DFT results

Calculations on c-C(CH2CH3)(O)CHCHCHCH/Ni(111) with rev-vdW-DF2 yield a shortest bond from adsorbate O to surface Ni of 1.91 Å, a shortest bond from adsorbate C to surface Ni of 1.98 Å, a longest C-C bond length within the adsorbate of 1.54 Å and a C-O bond length within the adsorbate of 1.45 Å.